Simulation summary

Mg3HgO4 [No. 47]
functional: LDA
bulk modulus K: 163 GPa

ScCo3B2 [P6/mmm], +3% uniaxial strain along [11-20]
functional: PBEsol
lowest ω_opt(Γ) (< 0 if imaginary): 150.4 cm-1